Simulation summary

formula & system & functional & remark & C_Q(²H) [MHz] & η (EFG) \\
\hline
indium gallium oxide (amorphous, 1 In per 2 Ga) & H atom (neighbours Ga at 1.71 Å (which has 4 O), In at 2.04 Å (5 O), In at 2.34 Å (5 O); nearest O at 2.40 and 2.41 Å) at an O vacancy holding one H (charge +1; as H on metal; the missing O was bonded to 3 In and 1 Ga; nearest metals Ga at 1.9 Å, In at 2.1 Å, In at 2.3 Å, In at 2.7 Å and In at 3.6 Å) & HSE06 on r2SCAN geometries & such values missed their lab check, which had only other elements; a learned potential made the glass & 0.045 & 0.67 \\
amorphous In-Ga-Zn oxide (In:Ga:Zn = 1:4:1) & H atom (neighbours Ga at 1.75 Å (which has 4 O), In at 1.95 Å (4 O); nearest O at 2.61 and 2.79 Å) at an O vacancy holding one H (charge +1; as H on metal; the missing O was bonded to 1 In, 1 Ga and 1 Zn; nearest metals Ga at 1.9 Å, In at 2.2 Å, Zn at 2.2 Å, Ga at 3.4 Å and Ga at 3.6 Å) & DFT (r2SCAN) & such values missed their lab check, which had only other elements; a learned potential made the glass & 0.061 & 0.21 \\
non-crystalline In–Ga–Zn oxide with [In]:[Ga]:[Zn] = 2:1:3 & H atom (of a hydroxyl; nearest O at 1.015 and 1.52 Å; its O has Ga at 1.83 Å (which has 4 O), Zn at 2.11 Å (5 O), In at 2.47 Å (4 O)) at interstitial H (charge -1; as a hydroxyl; nearest metals Ga at 2.3 Å, Zn at 2.6 Å, Ga at 2.6 Å, In at 2.8 Å and In at 2.8 Å) & DFT (r2SCAN) & such values missed their lab check, which had only other elements; a learned potential made the glass; metals trap two of the electrons, and in HSE06 such forms are almost never as stable as charge +1; includes a lasting rearrangement of the glass & 0.156 & 0.12 \\